Computed values

glassy InGaZnO4, O atom (bonded to 3 In; 3.67 Å from the defect) at an O vacancy (charge +2; the missing O was bonded to 2 In and 1 Ga; nearest metals Ga at 2.4 Å, In at 2.5 Å, In at 2.5 Å, Ga at 3.0 Å and Zn at 3.1 Å); LAK on r²SCAN geometries (remark: such values missed their lab check; a learned potential made the glass); ¹⁷O quadrupolar coupling constant C_Q 3.92 MHz